Computed values

a single Bi adatom on Ta(110), unreacted with the surface | DFT (PBEsol) (remark: the same calculation in r2SCAN+rVV10 missed its lab check) | adatom binding energy E<sub>b</sub>, free-atom reference (positive = bound): 4.42 eV
single Cu adatom on α-cristobalite SiO2(101) with 4.9 Cl per nm², no reaction with the surface | r2SCAN+rVV10 (remark: this method missed its lab check) | adatom binding energy E<sub>b</sub>, free-atom reference (positive = bound): 0.30 eV
single Rh adatom on θ-TaN(0001), with a full layer of NH in the places of the next N, no reaction with the surface | DFT (PBEsol) (remark: the same calculation in r2SCAN+rVV10 missed its lab check; an idealized termination) | adatom binding energy E<sub>b</sub>, free-atom reference (positive = bound): 2.66 eV
individual ruthenium adatom on the surface of monolayer 1T-PtSe<sub>2</sub>, no reaction with the surface | rev-vdW-DF2 (remark: the same calculation in r2SCAN+rVV10 missed its lab check) | adatom binding energy E<sub>b</sub>, free-atom reference (positive = bound): 3.50 eV